Computed values

Calculations on rhombohedral GeSb2Se4 [R3m, no. 160] with r2SCAN (remark: doubtful: it includes the strain energy of another functional's geometry) yield a formation enthalpy of -0.21 eV/atom.

Calculations on Na2ZnS2 [Ibam] with SCAN (remark: doubtful: it includes the strain energy of another functional's geometry) yield a formation enthalpy of -1.17 eV/atom.

Calculations on ZrTaC2 [R-3m] with LDA (remark: doubtful: it includes the strain energy of another functional's geometry) yield a formation enthalpy of -0.87 eV/atom.

Calculations on monoclinic Hg2AlIn3Se8 [C2, no. 5] with PW91 yield a formation enthalpy of -0.60 eV/atom.